DFT results

We ran r2SCAN+rVV10 on a free-standing (001) film of 2 cation layers cut from tetragonal (P42/nmc) HfO2 (indexed on a 3.6 × 3.6 × 5.2 Å cell, with 2 H2O taken up on each face per 25 Å² cell) (remark: not checked against measurements; it may have no barrier to the lower form; sensitive to the arrangement of H; only metastable) and found that its average nearest-neighbour bond length in cation plane 1 starting from the higher-vacuum-level face is 2.171 Å and its average nearest-neighbour bond length in cation plane 2 starting from the higher-vacuum-level face is 2.155 Å.